First-principles data

## aqueous oxidation of the Ge-Ge bond of Ge(OGeH3)2(GeH3)-GeH3 (a cluster model of germanium under its native oxide) by HO2⁻, 3 more waters included explicitly, 1 mol dm⁻³ etchant, oxidation proceeds stepwise
ωB97M-V/SMD//B3LYP-D4 results
remark: this method missed its lab check; ωB97M-V's barriers for Ge and SiGe are far above those from measured etch rates
ΔG‡ at 25 °C (maximum rise in G from the reactants or any prior minimum): 74.4 kJ mol⁻¹
log10 of the pseudo-first-order Eyring rate constant per bond in s⁻¹ at 25 °C and 1 mol/L etchant: -0.2
dilute-limit log k at 25 °C (k = second-order Eyring rate constant per bond in M⁻¹ s⁻¹): -0.2

## Si-C bond-breaking step in the aqueous etch of Si(OH)F2-CH3 (low-k organosilicate glass cluster model) by two HF, second alternative pathway (not the lowest found), associative, +3 explicit H2O, 1 M etchant preassociated
PBE0-D3(BJ)/SMD//B3LYP-D4 results
remark: this method missed its lab check
ΔG‡ at 25 °C (maximum rise in G from the reactants or any prior minimum): 147.5 kJ mol⁻¹

## the aqueous cleavage of the Si-Si bond of SiH(OSiH3)(SiH3)-SiH3 (a cluster model of silicon's native oxide) by acid hydrolysis with H3O⁺, 3 further explicit waters, etchant at 1 mol/L, direct path with no adduct
DLPNO-CCSD(T)/CBS//B3LYP-D4 plus ωB97M-V/SMD solvation results
remark: this method missed its lab check; probably too high, as the hydronium must stay beside the bond
ΔG‡ at 25 °C (maximum rise in G from the reactants or any prior minimum): 180.2 kJ mol⁻¹
log10 of the pseudo-first-order Eyring rate constant per bond in s⁻¹ at 25 °C and 1 mol/L etchant: -18.8

## aqueous Si–N bond cleavage in Si(NH2)2(OH)-N(SiH3)2 (Si3N4 cluster model) by H2O with the assistance of NH3, 3 added explicit waters, c(etchant) = 1 mol/L, along the associative path
ωB97M-V/C-PCM//B3LYP-D4 results
remark: this method missed its lab check; probably overstates the barrier, as another protonated group would leave first; ωB97M-V's Si-N barriers are far below those from measured etch rates
Gibbs energy of activation at 25 °C taken as the largest increase from the reactants or any preceding minimum on or off the reaction path: 78.1 kJ mol⁻¹
log10 of the pseudo-first-order Eyring rate constant per bond in s⁻¹ at 25 °C and 1 mol/L etchant: -0.9

## acidic hydrolysis of Si(SiH3)3–Br (a cluster model for Si after halogen-based etching) at its Si–Br bond by H3O⁺ in water, no further explicit solvent waters, etchant at 1 M, direct pathway, no adduct
ωB97M-V/C-PCM//B3LYP-D4 results
remark: this method missed its lab check; with so few waters the barrier may be far off
ΔG‡ at 25 °C (maximum rise in G from the reactants or any prior minimum): 187.9 kJ mol⁻¹
log10 of the pseudo-first-order Eyring rate constant per bond in s⁻¹ at 25 °C and 1 mol/L etchant: -20.1

## the aqueous cleavage of the Ta-O bond of TaO(OH)2-OTaO(OH)2 (a cluster model of Ta2O5) by OH⁻, no further explicit waters, etchant at 1 mol/L, hydrolysis
PBE0-D3(BJ)/SMD//B3LYP-D4 results
remark: this method missed its lab check; rough, as its top isn't a saddle; the metal has fewer neighbors than in many solids, so may react far more easily than its film; the metal may hold too few waters; with so few waters the barrier may be far off; ωB97M-V's barriers on metals are below measured ones; forms with a further bridge, which can be much lower, were left out
ΔG‡ at 25 °C (maximum rise in G from the reactants or any prior minimum): 61.5 kJ mol⁻¹
log10 of the pseudo-first-order Eyring rate constant per bond in s⁻¹ at 25 °C and 1 mol/L etchant: 2.0

## the aqueous cleavage of the Si-N bond of Si(NH2)F2-NHSiH3 (a cluster model of silicon nitride) by F⁻ with NH4⁺, 3 further explicit waters, etchant at 1 mol/L, its parts already together, associative path
ωB97M-V/C-PCM//B3LYP-D4 results
remark: this method missed its lab check; probably overstates the barrier, as another protonated group would leave first; ωB97M-V's Si-N barriers are far below those from measured etch rates
ΔG‡ at 25 °C (maximum rise in G from the reactants or any prior minimum): 37.7 kJ mol⁻¹
log10(k_Eyring/s⁻¹) per bond at 25 °C with 1 mol/L pre-associated etchant: 6.2

## cleavage by aqueous HCl of the Zr–N bond in a Zr(OH)3-NH2 cluster modeling the oxidized surface of zirconium nitride, route starting with metal binding of the new group, in 1 M pre-associated etchant with 3 extra explicit solvent waters
ωB97M-V/SMD//B3LYP-D4 results
remark: this method missed its lab check; the metal has fewer neighbors than in many solids, so may react far more easily than its film; the metal may hold too few waters; ωB97M-V's barriers on metals are below measured ones
ΔG‡ at 25 °C (maximum rise in G from the reactants or any prior minimum): 50.7 kJ mol⁻¹
log10(k_Eyring/s⁻¹) per bond at 25 °C with 1 mol/L pre-associated etchant: 3.9

## the aqueous cleavage of the Hf-O bond of Hf(OH)3-OY(OH)2(H2O) (a cluster model of doped or mixed HfO2) by F⁻, 3 further explicit waters, etchant at 1 mol/L, a path on which the metal first binds the new group
PBE0-D3(BJ)/SMD//B3LYP-D4 results
remark: this method missed its lab check; the metal has fewer neighbors than in many solids, so may react far more easily than its film; the metal may hold too few waters; ωB97M-V's barriers on metals are below measured ones; forms with a further bridge, which can be much lower, were left out
ΔG‡ at 25 °C (maximum rise in G from the reactants or any prior minimum): 42.2 kJ mol⁻¹
log10 of the pseudo-first-order Eyring rate constant per bond in s⁻¹ at 25 °C and 1 mol/L etchant: 5.4

## the aqueous cleavage of the Si-C bond of Si(OH)3-CH3 (a cluster model of a low-k organosilicate) by HF2⁻, 2 further explicit waters, etchant at 1 mol/L, associative path
ωB97M-V/SMD//B3LYP-D4 results
remark: this method missed its lab check
ΔG‡ at 25 °C (maximum rise in G from the reactants or any prior minimum): 149.6 kJ mol⁻¹
log10 of the pseudo-first-order Eyring rate constant per bond in s⁻¹ at 25 °C and 1 mol/L etchant: -13.4
dilute-limit log k at 25 °C (k = second-order Eyring rate constant per bond in M⁻¹ s⁻¹): -13.4

## the aqueous cleavage of the Si-Si bond of SiHF-Si on an edge of a ten-atom cage cut from silicon and capped with H, as on a (100) face (a cluster model of silicon) by F⁻ with NH4⁺, 3 further explicit waters, etchant at 1 mol/L, its parts already together, an alternative to the lowest path found, associative path
PBE0-D3(BJ)/SMD//B3LYP-D4 results
remark: this method missed its lab check; rough, as a constrained structure stands in for a saddle
ΔG‡ at 25 °C (maximum rise in G from the reactants or any prior minimum): 70.0 kJ mol⁻¹

## Ge–Si bond cleavage in Ge(SiH3)(OH)F-SiH3 (a cluster model of SiGe) by OH⁻ in aqueous solution, 3 added explicit waters, c(etchant) = 1 mol/L, along the associative path
r2SCAN-D4/SMD//B3LYP-D4 results
remark: this method missed its lab check; ωB97M-V's barriers for Ge and SiGe are far above those from measured etch rates
ΔG‡ at 25 °C (maximum rise in G from the reactants or any prior minimum): 85.6 kJ mol⁻¹
log10 of the pseudo-first-order Eyring rate constant per bond in s⁻¹ at 25 °C and 1 mol/L etchant: -2.2

## the aqueous cleavage of the Si-N bond of Si(NHSiH3)(OH)2-NHSiH3 (a cluster model of silicon nitride) by HO2⁻ (keeping its O-O bond), 3 further explicit waters, etchant at 1 mol/L, associative path
ωB97M-V/C-PCM//B3LYP-D4 results
remark: this method missed its lab check; ωB97M-V's Si-N barriers are far below those from measured etch rates
ΔG‡ at 25 °C (maximum rise in G from the reactants or any prior minimum): 60.2 kJ mol⁻¹
log10 of the pseudo-first-order Eyring rate constant per bond in s⁻¹ at 25 °C and 1 mol/L etchant: 2.2

## aqueous cleavage of the Ge-H bond of Ge(GeH3)3-H (a cluster model of germanium) by HF with H3O⁺, direct mechanism with no adduct intermediate, 3 additional explicit waters, preformed etchant complex at 1 mol/L
LC-ωPBE-D3(BJ)/SMD//B3LYP-D4 results
remark: this method missed its lab check; ωB97M-V's barriers for Ge and SiGe are far above those from measured etch rates
ΔG‡ at 25 °C (maximum rise in G from the reactants or any prior minimum): 136.2 kJ mol⁻¹
log10(k_Eyring/s⁻¹) per bond at 25 °C with 1 mol/L pre-associated etchant: -11.1

## hydrolytic cleavage of the silicon–oxygen bond of the SiO2 model compound SiF3-OSi(OH)3 by H3O⁺ in aqueous acid, 4 added explicit waters, c(etchant) = 1 mol/L, along the associative path
PBE0-D3(BJ)/SMD//B3LYP-D4 results
remark: this method missed its lab check; probably too high, as the hydronium must stay beside the bond
ΔG‡ at 25 °C (maximum rise in G from the reactants or any prior minimum): 49.4 kJ mol⁻¹
log10 of the pseudo-first-order Eyring rate constant per bond in s⁻¹ at 25 °C and 1 mol/L etchant: 4.1

## aqueous-phase Si-H cleavage reaction between HF and the Si(SiH3)3-H cluster representing silicon, 6 added explicit waters, c(etchant) = 1 mol/L, along the associative path
r2SCAN-D4/SMD//B3LYP-D4 results
remark: this method missed its lab check
ΔG‡ at 25 °C (maximum rise in G from the reactants or any prior minimum): 83.7 kJ mol⁻¹
log10 of the pseudo-first-order Eyring rate constant per bond in s⁻¹ at 25 °C and 1 mol/L etchant: -1.9